Simulation summary

Sb2S3 (space group R-3c, #167), pressurized to 0.5 GPa by PBEsol (remark: doubtful: it relaxed to a cell whose proportions differ from the given one's by over 8%) → calculated E_gap 0.51 eV; vs measured: Sb2S3 (antimonite, Pnma) at ambient pressure: band gap 1.7 eV
LaIrSbO6 (space group P312, #149), -1.5% biaxial strain parallel to (0001) by LDA (VWN) → magnetic moment 0.10 Bohr magnetons per atom
Mg2Zn3Se3Te2 (space group R3m), at 1 GPa by HSE06 → calculated lowest direct bandgap 1.471 eV
CuSi (space group Immm, #71) by PBEsol → mean density of states in a window of roughly ±0.2 eV centred on E_F 0.258 states/eV per atom, mean magnitude of the group velocity on the Fermi surface 8.453 10⁵ m/s, Hill shear modulus 54.16 GPa, Young's modulus (Voigt–Reuss–Hill average) 142.6 GPa, Poisson's ratio (Voigt–Reuss–Hill average) 0.317, polycrystalline longitudinal sound velocity 6.026 km/s
MgLaIrGe2 (space group I-4m2, #119), +1.2% uniaxial strain parallel to [001] by LDA → mean density of states in a window of roughly ±0.2 eV centred on E_F 0.493 states/eV per atom
BaZnSi (space group P63/mmc, #194), -1.2% biaxial strain parallel to (10-10) by r2SCAN → mean density of states in a window of roughly ±0.2 eV centred on E_F 0.218 states/eV per atom, E_strained − E_unstrained 2.809 meV atom⁻¹, mean biaxial stress (tension positive) -1.353 GPa
NaLaTi2O6 (space group P4/mmm), -0.8% uniaxial strain along [110] by PBEsol → E_strained − E_unstrained 0.611 meV atom⁻¹, uniaxial stress (+ tensile, − compressive) -2.103 GPa
Mg2HfZrRh2Ga2 (space group P-4m2), P-4m2 order with 33% unlike pairs by BEEF-vdW (remark: doubtful) → configurational energy relative to the ordered P-4m2 structure containing 100% unlike pairs 18.64 meV atom⁻¹
Hf3TiRh4Si4 (space group P-1) by PBEsol → V/N 15.1 A^3/atom
Hf3Mn2Ag (space group P4/mmm, #123), pressurized to 5 GPa by HSE06 → mean density of states in a window of roughly ±0.2 eV centred on E_F 0.374 states/eV per atom
Y2AgZn4Ga3 (space group P-4m2, #115) by HSE06 → bulk modulus 81 GPa
FeCo2Ga (space group Fm-3m) by r2SCAN → cell length a 5.669 angstrom, ρ_calc 8.877 g/cc, average distance from each atom to its closest neighbor 2.455 angstrom, minimum first-shell distance around Fe 2.455 angstrom, largest Fe–ligand distance in the first coordination shell 2.455 angstrom; vs measured: a = 5.737 Å (L2_1)